Computed values

When NaAlP₂O₇ [No. 14] is calculated with r2SCAN meta-GGA, the single-crystal elastic constant C46 is -4.5 GPa.

We ran r2SCAN+U on Ca2CoO4 [Immm] and found that its nearest-neighbour bond length d(Co–O) is 1.84 angstrom and its nearest-neighbour bond length d(Ca–O) is 2.28 angstrom.

When YTaFe [No. 129] is calculated with r2SCAN meta-GGA, the CIELAB lightness is 76, the color coordinate a* is -1, the b* is -1 and the C*ab is 1.

We ran r2SCAN+rVV10 on CsLiSnBr₆ [No. 149] and found that its distance to the convex hull is 74 meV per atom, its cohesive energy (E_coh) is 2.90 eV per atom, its ρ_calc is 3.70 g/cm³ and its spin-orbit-corrected formation energy per atom is -1.256 eV per atom.

When YRh3Cu2 [P6/mmm] is calculated with r2SCAN meta-GGA, the single-crystal elastic constant C11 is 255 GPa, the single-crystal elastic constant C12 is 137 GPa, the single-crystal elastic constant C13 is 113 GPa, the single-crystal elastic constant C33 is 264 GPa and the single-crystal elastic constant C44 is 70.3 GPa.

We ran r2SCAN meta-GGA on SrZn₅ [No. 191] and found that its Zn 3d electron count per atom (filled states) is 10 and its occupied Zn 3d band center relative to the Fermi level is -7.54 eV.

We ran r2SCAN+U on Ba₂NdMoO₆ [No. 12] and found that its conduction-band effective mass is 0.94 m0.

When KNa₂IrO₄ [No. 82] is calculated with r2SCAN meta-GGA, the cell volume per atom is 14.9 Å^3/atom.

We ran r2SCAN meta-GGA on Bi2CdHfO6 [R3] and found that its enthalpy of formation is -1.99 eV per atom.

We ran r2SCAN meta-GGA on Zr₄Nb₂C₃P₃ [No. 15] and found that its enthalpy of formation is -1.14 eV per atom.

When Y₃ReB₇ [No. 63] is calculated with r2SCAN meta-GGA (remark: metallic, and in good metals electrons carry most of the heat), the K/G is 1.19, the longitudinal elastic wave velocity (vl) is 7.44 km/s, the shear sound velocity is 4.69 km/s, the vm is 5.16 km/s, the ΘD is 673 K and the amorphous limit of the lattice thermal conductivity is 1.8 W m⁻¹ K⁻¹.

We ran r2SCAN meta-GGA on YNi₂Sn₃ [No. 139] and found that its imaginary part of the interband dielectric function at 3 eV is 15 and its imaginary part of the interband dielectric function at 5 eV is 8.5.